Calculated properties

Crystal & Symmetry & Theory & Result & measured \\
\hline
CsLiSn2 & Fd-3m & r2SCAN & volumetric mass density 4.07 g/cc; cohesive energy 2.54 eV per atom & - \\
BaHgPb & P3m1 & r2SCAN & volumetric mass density 8.47 g/cc; decomposition energy ΔE$_d$ (compound minus competing phases) 19 meV/atom; cohesive energy 2.40 eV per atom; DOS at E$_F$ 0.22 per eV per atom & - \\
Ba$_2$CrP$_2$ & No. 72 & r2SCAN+rVV10 & volumetric mass density 4.58 g/cc; cohesive energy 4.04 eV per atom; DOS at E$_F$ 0.533 per eV per atom & - \\
NiAs-type BaO & No. 194 & r2SCAN & volumetric mass density 6.19 g/cc; decomposition energy ΔE$_d$ (compound minus competing phases) 15 meV/atom; cohesive energy 5.17 eV per atom & BaO (Fm-3m): cohesive energy 5.15 eV per atom (from formation heats); BaO (halite type, Fm-3m): density 6.02 g/cm³ \\
RbNiFeF$_6$ & No. 74 & r2SCAN & volumetric mass density 3.85 g/cc; decomposition energy ΔE$_d$ (compound minus competing phases) 0 meV/atom; cohesive energy 4.33 eV per atom & - \\
Na2BeSiO4 & Pc & r2SCAN & volumetric mass density 2.87 g/cc; decomposition energy ΔE$_d$ (compound minus competing phases) 9 meV/atom; cohesive energy 5.42 eV per atom & - \\
ThPtIn & No. 62 & r2SCAN & volumetric mass density 12.75 g/cc; decomposition energy ΔE$_d$ (compound minus competing phases) 76 meV/atom; cohesive energy 5.68 eV per atom; DOS at E$_F$ 0.68 per eV per atom & - \\
Hf$_2$Ti$_3$Ni$_9$In$_5$ & No. 5 & r2SCAN & volumetric mass density 9.34 g/cc; decomposition energy ΔE$_d$ (compound minus competing phases) 41 meV/atom; cohesive energy 4.62 eV per atom; DOS at E$_F$ 0.78 per eV per atom & - \\
ZrSi$_3$C$_4$ & No. 156 & PBE & volumetric mass density 4.06 g/cc; decomposition energy ΔE$_d$ (compound minus competing phases) 274 meV/atom; cohesive energy 6.51 eV per atom & - \\
GdFe$_2$Ge$_2$ & No. 139 & r2SCAN & volumetric mass density 8.14 g/cc; decomposition energy ΔE$_d$ (compound minus competing phases) -22 meV/atom; cohesive energy 4.67 eV per atom; DOS at E$_F$ 0.34 per eV per atom & - \\
α-MnSO$_4$ & - & r2SCAN+U+rVV10 & volumetric mass density 3.51 g/cc; decomposition energy ΔE$_d$ (compound minus competing phases) -138 meV/atom & density 3.46 g/cm³ (α, X-ray density, from lattice constants) \\
RbCuCoF$_7$ & No. 7 & r2SCAN+U & volumetric mass density 4.19 g/cc & - \\